Simulation summary

With r2SCAN + SOC, we obtain for YCo9Zn2 (P4/mbm, #127) a μ₀H_K of 1.9 T.
Calculations on pyrochlore La2Zr2O7(110) deposited on cubic PbS(110) with r2SCAN+rVV10 with HSE06 band edges (remark: this method missed its lab check) yield a conduction-band offset (film minus the substrate) of 2.80 eV.